Computed values

optB86b-vdW predicts that In3Ga3P2As4 (Pm) (remark: doubtful: it includes the strain energy of another functional's geometry) has an energy of mixing from In3PAs2 and Ga3PAs2 in the Pm structure of 22.04 meV/atom.